Simulation summary

InGaZnO₄ in a low-density amorphous state at 4.75 g/cm³, Ga atom (bonded to 4 O; 3.99 Å from the defect) at interstitial H (charge +1; as a hydroxyl; nearest metals Ga at 2.2 Å, Zn at 2.3 Å, Zn at 2.4 Å, In at 3.1 Å and Ga at 3.1 Å) by r2SCAN (remark: such values missed their lab check; a learned potential made the glass; includes a lasting rearrangement of the glass) → quadrupole coupling C_Q of ⁷¹Ga -14.8 MHz, field-gradient asymmetry η 0.71